First-principles data

1. W₃SnS₅Se₃ (P3m1, trigonal): LDA density of states N(E) averaged over approximately E_F ± 0.4 eV 0.174 states/eV per atom
2. Sb₂SSeTe (R3m, rhombohedral), -1.5% biaxial strain in the (0001) plane: GW (G₀W₀@PBE) (remark: doubtful: the step to a band edge, which was taken from another method's bands, may not hold here) theoretical bandgap 0.34 eV